First-principles data

## SnSi2O6 (C2), at 9 GPa
WC results
remark: doubtful: it relaxed to a cell whose proportions differ from the given one's by over 8%
calculated minimum direct energy gap: 2.982 eV

## Ga3Al2PAs4 (R3m), -1% [0001] uniaxial strain
GGA-PBE results
calculated minimum direct energy gap: 0.884 eV